Computed values

Si: the Si(001) surface with 1 N and 3 O added, structure 119d33 was studied in PBEsol, where its total energy change from the initial state equals -4.28 eV.